First-principles data

Pb2Sb2O4BrCl (Amm2, orthorhombic), -0.8% strain applied along the [001] axis / DFT-PBEsol / strain energy Es: 0.170 meV/atom / uniaxial stress (tension positive): -0.360 GPa
In3Al2N2P3 (R3m, rhombohedral), +1.2% strain applied along the [1-100] axis / PET-OMAD-S (machine-learned potential) / strain energy Es: 0.924 meV/atom / uniaxial stress (tension positive): 1.283 GPa
Ca2Rh3As (R-3m, rhombohedral), -0.5% isotropic strain within the (0001) plane / PET-OMAD-S (machine-learned potential) / strain energy Es: 0.595 meV/atom / mean in-plane stress σ∥ (positive = tensile): -1.117 GPa
wurtzite MgSe (P63mc, hexagonal), +0.75% strain applied along the [1-100] axis / DFT-PBEsol / strain energy Es: 0.181 meV/atom / uniaxial stress (tension positive): 0.308 GPa
ZnSiN2 (R3m, rhombohedral), (10-10) biaxial strain, ε∥ = -1.5%, ε⊥ = 0 / BLYP+D3(BJ) / strain energy Es: 6.773 meV/atom / mean in-plane stress σ∥ (positive = tensile): -7.014 GPa
rock-salt SrO (Fm-3m, cubic), -1.6% isotropic strain within the (001) plane / r²SCAN+D3(BJ)-ATM / strain energy Es: 6.218 meV/atom / mean in-plane stress σ∥ (positive = tensile): -3.813 GPa
ordered In0.25Al0.75N (Amm2, orthorhombic), +1.5% isotropic strain within the (001) plane / PET-OMAD-S (machine-learned potential) / strain energy Es: 3.429 meV/atom / mean in-plane stress σ∥ (positive = tensile): 3.099 GPa
KAg3ZrSe4 (P-43m, cubic), +1.6% strain along [110], no Poisson relaxation / DFT-r2SCAN / strain energy Es: 0.838 meV/atom / uniaxial stress (tension positive): 0.559 GPa
Na3LiSr2O4 (Cm, monoclinic), +2% isotropic strain within the (100) plane / DFT-r2SCAN / strain energy Es: 4.483 meV/atom / mean in-plane stress σ∥ (positive = tensile): 2.383 GPa
n = 2 Ruddlesden–Popper Sr3Ti2O7, -0.8% isotropic strain within the (001) plane / DFT (LDA) / strain energy Es: 1.942 meV/atom / mean in-plane stress σ∥ (positive = tensile): -2.909 GPa
ordered Cd0.2Zn0.8Te (P3m1, trigonal), -1% isotropic strain within the (0001) plane / DFT-PBEsol / strain energy Es: 1.767 meV/atom / mean in-plane stress σ∥ (positive = tensile): -0.986 GPa
Ir3In2Al (P4/mmm, tetragonal), +2.4% isotropic strain within the (001) plane / PET-OMat-S (machine-learned potential) / strain energy Es: 11.04 meV/atom / mean in-plane stress σ∥ (positive = tensile): 4.510 GPa
AlBP2 (P-4m2, tetragonal), -0.5% isotropic strain within the (001) plane / MS2 / strain energy Es: 0.595 meV/atom / mean in-plane stress σ∥ (positive = tensile): -1.157 GPa
ZnGa2SiAs4 (I-42m, tetragonal), (100) biaxial strain, ε∥ = +2%, ε⊥ = 0 / DFT-r2SCAN / strain energy Es: 9.027 meV/atom / mean in-plane stress σ∥ (positive = tensile): 3.128 GPa
SiC (P3m1, trigonal), +3% isotropic strain within the (11-20) plane / DFT (LDA) / strain energy Es: 31.16 meV/atom / mean in-plane stress σ∥ (positive = tensile): 15.62 GPa
In7P2As2Sb3 (R3m, rhombohedral), +2.4% strain along [0001], no Poisson relaxation / DFT-HSE06 / strain energy Es: 5.418 meV/atom / uniaxial stress (tension positive): 2.245 GPa
ordered Al2Se1.5S1.5 (Cm, monoclinic), +1% strain along [001], no Poisson relaxation / rVV10 / strain energy Es: 0.770 meV/atom / uniaxial stress (tension positive): 1.113 GPa
Mg3Cu2In (P4/mmm, tetragonal), (001) biaxial strain, ε∥ = +1.5%, ε⊥ = 0 / DFT-HSE06 (remark: doubtful: this method may have relaxed the cell to another structure than the given one) / strain energy Es: 3.473 meV/atom / mean in-plane stress σ∥ (positive = tensile): 1.911 GPa
rock-salt SrSe, -3.6% isotropic strain within the (001) plane / DFT-r2SCAN / strain energy Es: 33.79 meV/atom / mean in-plane stress σ∥ (positive = tensile): -5.261 GPa
BaZnO2 (Cmcm, orthorhombic), -1% isotropic strain within the (001) plane / DFT (LDA) / strain energy Es: 2.538 meV/atom / mean in-plane stress σ∥ (positive = tensile): -2.634 GPa
YScAl2N4 (R3m, rhombohedral), -0.8% isotropic strain within the (10-10) plane / DFT-PBEsol / strain energy Es: 1.991 meV/atom / mean in-plane stress σ∥ (positive = tensile): -3.667 GPa
InAl3N3As (R3m), +1.5% biaxial strain in the (0001) plane / DFT (LDA) (remark: doubtful) / strain energy Es: 3.585 meV/atom
rock-salt CdS (Fm-3m), +4.5% uniaxial strain along [001] / PET-OMAD-S (machine-learned potential) / strain energy Es: 11.26 meV/atom / uniaxial stress (tension positive): 3.796 GPa
LaYTl2S4 (P2/m, monoclinic), (001) biaxial strain, ε∥ = +2.4%, ε⊥ = 0 / DFT (LDA) / strain energy Es: 11.00 meV/atom / mean in-plane stress σ∥ (positive = tensile): 2.718 GPa
SiSSe (Ima2, orthorhombic), +1% isotropic strain within the (010) plane / r²SCAN+rVV10 (remark: doubtful: it relaxed to a cell whose proportions differ from the given one's by over 8%) / strain energy Es: 0.878 meV/atom / mean in-plane stress σ∥ (positive = tensile): 0.531 GPa
C (Fd-3m, cubic), +2.4% isotropic strain within the (110) plane / DFT (LDA) / strain energy Es: 23.80 meV/atom / mean in-plane stress σ∥ (positive = tensile): 28.31 GPa
HfTaIn4 (P4/mmm, tetragonal), +1% isotropic strain within the (001) plane / MACE-MPA-0 (machine-learned potential) / strain energy Es: 2.070 meV/atom / mean in-plane stress σ∥ (positive = tensile): 1.443 GPa
B19 MoIr (Pmma, orthorhombic), -2% isotropic strain within the (001) plane / MACE-MPA-0 (machine-learned potential) / strain energy Es: 28.69 meV/atom / mean in-plane stress σ∥ (positive = tensile): -16.12 GPa
InAlAsSb (Pmm2, orthorhombic), (100) biaxial strain, ε∥ = -3.6%, ε⊥ = 0 / DFT-r2SCAN / strain energy Es: 34.60 meV/atom / mean in-plane stress σ∥ (positive = tensile): -5.743 GPa
AgInGa4S4Se4 (P-42m, tetragonal), +1.5% shear deformation between [110] and [001] / PET-OMAD-S (machine-learned potential) / strain energy Es: 0.322 meV/atom / shear stress τ: 0.311 GPa
Hg6ZnS2Se5 (R3m, rhombohedral), +3.38% shear deformation between [0001] and [1-100] / r²SCAN+rVV10 / strain energy Es: 1.149 meV/atom / shear stress τ: 0.406 GPa
ordered PbSe0.5Te0.5 (P4/nmm, tetragonal), +2.4% isotropic strain within the (001) plane / GFN1-xTB (tight binding) / strain energy Es: 27.51 meV/atom / mean in-plane stress σ∥ (positive = tensile): 6.112 GPa